According to r²SCAN+rVV10, the (001) RhAsP surface (P2_1/c) (5.5 Å slab) (remark: doubtful: it includes the strain energy of another functional's geometry) has a surface energy of 1.45 J/m2.
According to rVV10, a 2D sheet of HfZrS2Se2 (Cm) (2 monolayers) has a cleavage energy of 0.40 J/m2.
At the TM level, the (001) NaOsO3 surface (Pnma) (10.6 Å slab) shows a work function of 4.60 eV.
According to HISS, V substituting for Cd in Cd2HgTe3 (C2) (12.5% V) has a computed widest gap near the Fermi level of 1.734 eV, a computed gap between filled and empty levels of 1.734 eV, a net spin moment of the cell of 3 μB and a largest spin moment on one atom of 2.830 μB.
At the optB88-vdW level, alpha-WP2 shows a density of states within about 0.2 eV of the Fermi level of 0.306 states/eV per atom.
According to optB86b-vdW, a Zn dopant on an Al site (next to 6 Al and 8 Ni) in PtNi2CuAl4 (P4mm) (substitution level 1/16) has a density of states within about 0.4 eV of the Fermi level of 0.359 states/eV per atom.
At the r²SCAN+SOC level, the (100) Zr3SiO surface (Cmcm) (7.0 Å slab) shows a work function of 3.13 eV.
According to DFT-PBEsol, the (100) TiRhCu2 surface (I4/mmm) (7.1 Å slab) has a surface energy of 2.32 J/m2.
According to DFT (r2SCAN), a neutral vacancy on the Rh sublattice (site 2 of 2) in Rh2PtAl (I-4m2) (cell size N_atoms = 32) has a mean outward shift of the defect site's first shell of neighbours of -0.021 Å and a largest shift of a host atom of 0.061 Å.
At the BEEF-vdW level, a neutral Pt-on-Ir antisite in Ir2RhPt (P4/mmm) (32-atom cell) shows a density of states within about 0.4 eV of the Fermi level of 1.351 states/eV per atom.
According to BEEF-vdW, Y3AuZn2Ga3 (P-62m) has a formation energy of -0.56 eV/atom.
According to DFT (r2SCAN), the (100) NdRu2Ge2 surface (I4/mmm) (6.3 Å slab) has a mean distance to the nearest neighbour of 2.572 Å, a distance between the film's outermost nuclei of 4.357 Å and a shortest distance between two atoms of 2.376 Å.